Calculated properties

- bixbyite diindium trioxide (Ia-3), Rh_In center, charge +2, spin 1, on the In site with 6 O at a mean 2.18 Å, about Ci symmetry, nucleus: In with 6 O at 2.12 to 2.28 Å, 3.35 Å from the atom with the most spin, mean of 2 alike: DFT-HSE06 (remark: the isotropic part lacks core polarization) principal ¹¹⁵In hyperfine coupling constant of smallest magnitude -4.04 MHz, A(¹¹⁵In) principal value (second largest in magnitude) -5.07 MHz, A(¹¹⁵In) principal value (largest in magnitude) -5.09 MHz
- indium gallium zinc oxide (P2/m), Va_O center, Ga and Zn ordered in rows, charge +1, spin 1/2, on the O site with 3 In and 1 Zn at a mean 2.12 Å, about Cs symmetry, nucleus: In with 5 O at 2.12 to 2.22 Å, 3.42 Å from the atom with the most spin, mean of 2 alike: DFT-HSE06 (remark: this charge is never the stable one; the isotropic part lacks core polarization) principal ¹¹⁵In hyperfine coupling constant of smallest magnitude 783 MHz, A(¹¹⁵In) principal value (second largest in magnitude) 785 MHz, A(¹¹⁵In) principal value (largest in magnitude) 860 MHz